First-principles data

compound & space group & functional & remark & formation energy [eV/atom] \\
\hline
Zn4Mg3S5Se2 & R3m & DFT (r2SCAN) & - & -1.19 \\
Ni2ZrMg & Fm-3m & DFT (r2SCAN) & - & -0.31 \\
Pt5S3Se5Te2 & P3m1 & r2SCAN+rVV10 & doubtful: it includes the strain energy of another functional's geometry & -0.42 \\
IrRu3Sc4 & Im-3m & PET-OMAD-S (machine-learned potential) & - & -0.65 \\
CuPdSr2As2 & P-6m2 & WC & - & -0.90 \\
Ti2SiGe & Cmmm & DFT (LDA) & doubtful: it includes the strain energy of another functional's geometry & -0.57 \\
In8P7As & R3m & rVV10 & doubtful: it includes the strain energy of another functional's geometry & -0.20 \\
Na2ScCl5 & P4/mmm & r2SCAN+D3(BJ)-ATM+SOC & - & -2.14 \\
YSc3InN5 & Imm2 & rev-vdW-DF2 & doubtful: it includes the strain energy of another functional's geometry & -1.59 \\
Sn8Cu2NiIn & I4/mmm & optB86b-vdW & doubtful: it includes the strain energy of another functional's geometry & 0.01 \\
La2Rh4FeNiB2 & I4/mmm & rev-vdW-DF2 & doubtful: it includes the strain energy of another functional's geometry & -0.51 \\
SnCaO3 & R3c & DFT (r2SCAN) & - & -2.47 \\